Simulation summary

crystal, space group, case, theory, remark, surface energy [J m-2]
(110)-oriented Rb2CuAs surface, Cmcm, -, r²SCAN+rVV10, -, 0.42
(110)-oriented copper gallium ditelluride surface, Pna2_1, -, r²SCAN+rVV10, -, 0.50
(001)-oriented HoWO4Cl surface, C2/m, -, r2SCAN meta-GGA, -, 0.40
(10-1)-oriented Li3SiSe4 surface, P-1, -, r²SCAN+rVV10, -, 0.27
(10-10)-oriented Ba6WO6F6 surface, R-3, -, r²SCAN+rVV10, -, 0.62
(01-12)-oriented Cd16PdTe16 surface, R3m, -, r2SCAN meta-GGA, perhaps lowered by a distortion, 0.41
(001)-oriented YNiTl surface, Pmma, ISPIN = 1, r2SCAN meta-GGA, -, 0.95
Sr16Bi7PdPtSc7O48, P1, (111) surface, r2SCAN meta-GGA, may be polar, 1.21
(01-13)-oriented Ra2P surface, P-3m1, -, r²SCAN+D4, -, 0.31
(001)-oriented BaLaPdPt surface, Pmmn, -, r²SCAN+rVV10, -, 0.44
(110)-oriented L21 Ni2TiGa surface, -, ISPIN = 1, r2SCAN meta-GGA, -, 1.86
(110)-oriented MnAl2O5 surface, Cmcm, -, r2SCAN meta-GGA, -, 1.14
(111)-oriented BaNiO2 surface, Cmcm, ISPIN = 1, r²SCAN+rVV10, -, 0.92
(10-1)-oriented GeSi4C5 surface, P2_1, -, r2SCAN meta-GGA, -, 2.65
(21-30)-oriented RhGaAl2 surface, P6_3/mmc, -, r2SCAN meta-GGA, -, 1.08
(11-23)-oriented YZrOs4 surface, P6_3mc, -, r2SCAN meta-GGA, -, 2.60
(112)-oriented Mn7Si2B6 surface, Pmmn, -, r2SCAN meta-GGA, -, 2.17
(101)-oriented bismuth trioxide surface, P2_12_12, -, r2SCAN meta-GGA, -, 0.43
(0001)-oriented Pd3Al4Ge surface, R3m, -, r2SCAN meta-GGA, -, 1.22
(031)-oriented Cd4ZnBe3S8 surface, Pc, -, r²SCAN+rVV10, -, 0.61
RuSi, Pnma, (001) surface, r2SCAN meta-GGA, -, 2.19
(311)-oriented Co2ZrIn surface, Fm-3m, -, r2SCAN meta-GGA, -, 2.11
(101)-oriented LiCa4GaAs2Te3 surface, P2/m, -, r²SCAN+rVV10, may be polar, 0.70
Ba4Bi5As2, P2/m, (10-1) surface, r²SCAN+rVV10, perhaps lowered by a distortion, 0.45
(20-21)-oriented Ni6IrCu surface, P-6m2, -, r2SCAN meta-GGA, -, 2.23
Ti2TaO2N, Amm2, (120) surface, DFT (PBEsol), -, 2.11
(103)-oriented CuHgZnAlTe4 surface, I-4, -, r²SCAN+rVV10, -, 0.52
(011)-oriented GaAl3Te6 surface, P1, -, r²SCAN+rVV10, may be polar, 0.51
Be2GaGeSiN5, P21, (101) surface, r2SCAN meta-GGA, -, 1.94
SnSi9, I-4, (101) surface, r2SCAN meta-GGA, may be polar, 1.45
In3GeO6, Cmc21, (130) surface, r2SCAN meta-GGA, -, 0.52
(11-1)-oriented KLa2CuMo4O16 surface, P1, -, r2SCAN meta-GGA, -, 0.59